- alpha-Al2O3 (R-3c), interstitial Ni, neutral: GGA-PBEsol 3rd shortest Ni–Al interatomic distance 2.27 Å, spring constant for stretching between nickel and the 3rd closest aluminum atom 5.6 eV/Å²